Computed values

We ran transition-state theory with Eckart tunneling on r2SCAN-D4//ωB97X-D3(BJ) on the gas-phase protolysis PtH(MeCp)(CH3)2 + H2 → PtH2(MeCp)(CH3) + CH4 (remark: the same calculation in ωB97M-V missed its lab check on rates; part of the path wasn't followed, so the barrier may be higher) and found that its log₁₀[k∞(100 °C)/(cm³ molec⁻¹ s⁻¹)] is -34.6, its log₁₀[k∞(200 °C)/(cm³ molec⁻¹ s⁻¹)] is -29.8, its log₁₀[k∞(300 °C)/(cm³ molec⁻¹ s⁻¹)] is -26.7 and its log₁₀[k∞(400 °C)/(cm³ molec⁻¹ s⁻¹)] is -24.5. When one impact of a neutral 25 eV Ar atom on initially bare monoclinic HfO2(-111), after adding 5.3 HF per nm² (normal incidence, impact line 1.68 Å from a H atom 0.8 Å below the top and 1.51 Å from an O atom 1.7 Å below the top, slab at 0 K, at peak force on the projectile) is calculated with RPBE on r2SCAN geometries (remark: not checked against measurements; one trajectory, not a mean), the potential energy change ΔE_pot from the resting slab and far-off projectile is 20.33 eV.